Computed values

With r2SCAN+rVV10, we obtain for the Na_i defect in cubic ordered Mg0.75Cd0.25Te [P-43m] (ordered phase of the alloy) a Bader charge on Na for defect charge state q = +1 of 0.82 e.